Calculated properties

Compound; Case; Method; Si-Ge distance at the transition state (a bond that the reaction forms) [Å]; H-Ge distance at the transition state (a bond that the reaction forms) [Å]; Si-H distance at the transition state (a bond that the reaction breaks) [Å]; Lower bound on the transition state's imaginary frequency [cm-1]
H-terminated Ge(100)-(2×1), one H per surface dimer atom; reaction SiH3Me → SiH2Me* + H* (SiH3Me = methylsilane), 1.28 nm² cell; r²SCAN+rVV10; 3.56; 1.88; 1.53; 99